* m-HfO$_2$, interstitial Mo atom (Mo$_\text{i}$), charge -1, spin 1/2, about C1 symmetry, nucleus: Hf with 7 O at 2.04 to 2.25 Å, 5.28 Å from the atom with the most spin: DD-PBE0 on HSE06 geometries (remark: hardly checked against measurements for such a metal; the isotropic part lacks core polarization) isotropic ¹⁷⁷Hf hyperfine coupling a 6.12 MHz, axial ¹⁷⁷Hf hyperfine coupling b (A∥ = a + 2b) 0.66 MHz